DFT results

FeCo3 (Imma, no. 74); r2SCAN; theoretical band-gap energy 0.0 eV
AgTaO3 (R-3); HSE06; theoretical band-gap energy 4.0 eV
Fe7CoN2 (Fm-3m, no. 225); r2SCAN; theoretical band-gap energy 0.0 eV
Nd(IO3)3 (P21/c, no. 14); HSE06 (remark: 4f levels left out); theoretical band-gap energy 4.9 eV
CdAt2 (R-3m); r2SCAN+rVV10; theoretical band-gap energy 1.8 eV
Ba3Gd(BO3)3 (R-3, no. 148); HSE06; theoretical band-gap energy 6.3 eV
Fr2VCl6 (I4/mmm); HSE06; theoretical band-gap energy 2.4 eV
Rb2(HF)(BF4)F (Cm, no. 8); r2SCAN; theoretical band-gap energy 7.6 eV
KTlCuBr6 (P1, no. 1); r2SCAN+rVV10; theoretical band-gap energy 0.9 eV
K2PtS15 (Cc, no. 9); HSE06; theoretical band-gap energy 2.7 eV
MgSn2Se4 (C2, no. 5); HSE06; theoretical band-gap energy 1.3 eV
Y2Bi4S9 (P-3c1, no. 165); r2SCAN+rVV10; theoretical band-gap energy 1.8 eV
Mg5MnSe6 (C2/m, no. 12); HSE06; theoretical band-gap energy 2.5 eV
ZnBeO2 (I-42d, no. 122); HSE06; theoretical band-gap energy 4.6 eV
ScMg2Zn (I4/mmm, no. 139); r2SCAN; theoretical band-gap energy 0.0 eV
CaSnSe2 (R-3m); HSE06; theoretical band-gap energy 1.4 eV
Ho3Pd4Ge4 (Immm); r2SCAN (remark: 4f levels left out); theoretical band-gap energy 0.0 eV
La5PSe4 (I4/mmm, no. 139); HSE06; theoretical band-gap energy 0.0 eV
RaCl4 (C2/m, no. 12); HSE06; theoretical band-gap energy 3.8 eV
Ca2Pt2Zn3Ga (Cm); r2SCAN; theoretical band-gap energy 0.0 eV
Na2MnGeBr6 (R3, no. 146); HSE06; theoretical band-gap energy 3.6 eV
BaPtN (P42/mmc, no. 131); HSE06; theoretical band-gap energy 0.0 eV
Sr2GaTaO6 (C2/m, no. 12); HSE06; theoretical band-gap energy 5.7 eV
Cs2NbBr4F2 (C2/m, no. 12); HSE06; theoretical band-gap energy 2.6 eV
Li3Sc2TiS6 (C2/m); HSE06; theoretical band-gap energy 1.7 eV
ordered LaTe0.75S0.25 (Cmmm, no. 65); r2SCAN+rVV10; theoretical band-gap energy 0.0 eV
K2MgSiSe4 (I-42m, no. 121); HSE06; theoretical band-gap energy 3.7 eV
Y2Al3Si4 (Cmce, no. 64); r2SCAN; theoretical band-gap energy 0.0 eV
Ag4TiS5 (I4, no. 79); r2SCAN; theoretical band-gap energy 0.2 eV
BaNi3Au2 (P6/mmm, no. 191); HSE06; theoretical band-gap energy 0.0 eV
Au2P2Se6 (C2/m); HSE06; theoretical band-gap energy 0.0 eV
Na3PaV2Te6 (C2/m, no. 12); HSE06; theoretical band-gap energy 1.8 eV